First-principles data

In-Ga-Zn oxide (amorphous, 3:2:1 metal atomic ratio), In atom (bonded to 4 O; to 5 O without the defect; 2.33 Å from the defect) at an O vacancy holding one H (charge +1; as H on metal; the missing O was bonded to 1 In, 1 Ga and 1 Zn; nearest metals Ga at 1.8 Å, Zn at 1.9 Å, In at 2.3 Å, Ga at 3.2 Å and Ga at 3.5 Å) / r²SCAN (remark: such values missed their lab check, which had only other elements; a learned potential made the glass) / ¹¹⁵In quadrupolar coupling constant C_Q -209 MHz / asymmetry parameter of the nuclear quadrupole interaction 0.49
amorphous In-Ga-Zn oxide (In:Ga:Zn = 3:1:1), In atom (bonded to 6 O; 3.73 Å from the defect) at an O vacancy holding two H (charge 0; as two H on metals; the missing O was bonded to 1 In and 2 Ga; nearest metals Ga at 2.0 Å, Ga at 2.2 Å, In at 2.7 Å, In at 3.4 Å and In at 3.6 Å) / r²SCAN (remark: such values missed their lab check, which had only other elements; a learned potential made the glass) / ¹¹⁵In quadrupolar coupling constant C_Q -216 MHz / asymmetry parameter of the nuclear quadrupole interaction 0.87
a-In-Ga-O (cation ratio In:Ga = 2:1), In atom (bonded to 6 O; 3.43 Å from the defect) at an O vacancy holding two H (charge 0; as two H on metals; the missing O was bonded to 1 In and 2 Ga; nearest metals Ga at 2.0 Å, Ga at 2.1 Å, In at 2.4 Å, In at 2.9 Å and Ga at 3.6 Å) / HSE06 on r2SCAN geometries (remark: such values missed their lab check, which had only other elements; a learned potential made the glass) / ¹¹⁵In quadrupolar coupling constant C_Q 208 MHz
In-Ga-Zn oxide (amorphous, 10:1:1 metal atomic ratio), In atom (bonded to 6 O at 2.09 to 2.28 Å), defect-free, quenched sample 7 / LAK on r2SCAN geometries (remark: such values missed their lab check, which had only other elements; a learned potential made the glass) / ¹¹⁵In quadrupolar coupling constant C_Q -190 MHz